r2SCAN run on Hf5Ge3 (P63/mcm), In substituting for Ge, 1 in 12 finished: substitution energy E_sub = 1.59 eV
r2SCAN run on tetragonal Al4 Ba2 Ga3 Ge1 (No. 115), copper substitutional on germanium, 1 in 4 finished: substitution energy E_sub = 0.36 eV
HSE06 run on hexagonal C2 Ga1 Zn1 Zr4 (No. 187), tantalum substitutional on zirconium (site 1 of 2), 1 in 16 finished: substitution energy E_sub = 0.08 eV
rev-vdW-DF2 run on orthorhombic La2 Rh4 Si3 Ti1 (No. 21), arsenic substitutional on silicon (4-fold site), 1 in 9 (remark: doubtful: it includes the strain energy of another functional's geometry) finished: substitution energy E_sub = -0.10 eV
r2SCAN run on tetragonal Cu1 F1 S1 Sr1 (No. 129), selenium substitutional on fluorine, 1 in 8 finished: substitution energy E_sub = 7.26 eV
r2SCAN+D3(BJ)-ATM run on orthorhombic As3 Ga5 Te3 (No. 25), cadmium substitutional on gallium (next to 3 As and 1 Te), 1 in 15 (remark: doubtful: it includes the strain energy of another functional's geometry) finished: substitution energy E_sub = 0.44 eV
r2SCAN+D3(BJ) run on YSc2In3N6 (Pmmm), Si substituting for N (next to 4 In and 2 Sc), 1 in 24 (remark: doubtful: it includes the strain energy of another functional's geometry) finished: substitution energy E_sub = 5.33 eV
vdW-DF2 run on SrPtZn (P63/mmc), In substituting for Zn, 1 in 8 (remark: doubtful: it includes the strain energy of another functional's geometry) finished: substitution energy E_sub = 0.54 eV
SevenNet-l3i5 (machine-learned potential) run on tetragonal Ga1 Si2 Y2 (No. 127), copper substitutional on gallium, 1 in 6 finished: substitution energy E_sub = 0.16 eV
HSE06 run on CuGa3As2Se2 (P-4m2), S substituting for As, 1 in 8 finished: substitution energy E_sub = 0.75 eV
PET-OMat-S (machine-learned potential) run on tetragonal Ba1 Ga4 Pd3 (No. 123), aluminum substitutional on gallium, 1 in 16 finished: substitution energy E_sub = -0.18 eV
r2SCAN run on hexagonal WC, lead substitutional on tungsten, 1 in 18 finished: substitution energy E_sub = 8.00 eV